DFT results

Cs2NaRhF6 (Fm-3m, cubic), +1.5% biaxial strain parallel to (001)
functional: CHGNet 0.3.0 (machine-learned potential)
energy relative to the unstrained cell: 1.010 meV/atom
mean in-plane stress, positive in tension: 0.598 GPa

2H-YCuO2 (P63/mmc), +1% biaxial strain in the (0001) plane
functional: PBEsol
energy relative to the unstrained cell: 1.805 meV/atom
mean in-plane stress, positive in tension: 1.902 GPa

ZrSe5 (Cmcm, orthorhombic), under uniaxial strain of -2.4% in the [001] direction
functional: rVV10
energy relative to the unstrained cell: 3.375 meV/atom
uniaxial stress, positive in tension: -1.676 GPa

antiperovskite Ca3SnO (Pm-3m), +0.75% biaxial strain in the (110) plane
functional: LDA
energy relative to the unstrained cell: 1.028 meV/atom
mean in-plane stress, positive in tension: 1.054 GPa

BaMgPH (P63mc), -1% biaxial strain in the (0001) plane
functional: PET-OMAD-S+D3(BJ) (machine-learned potential)
energy relative to the unstrained cell: 1.371 meV/atom
mean in-plane stress, positive in tension: -1.031 GPa

3R-gallium monoselenide, under uniaxial strain of +1.6% in the [1-100] direction
functional: rev-vdW-DF2
energy relative to the unstrained cell: 1.598 meV/atom
uniaxial stress, positive in tension: 1.284 GPa

hexagonal gallium monophosphide, under uniaxial strain of +0.8% in the [11-20] direction
functional: PET-MAD-S 1.6 (machine-learned potential)
energy relative to the unstrained cell: 0.564 meV/atom
uniaxial stress, positive in tension: 1.079 GPa

CdGaSbTe (R3m, rhombohedral), (0001) biaxial strain, ε_∥ = +2.25%, ε_⊥ = 0
functional: r2SCAN
energy relative to the unstrained cell: 10.05 meV/atom
mean in-plane stress, positive in tension: 2.116 GPa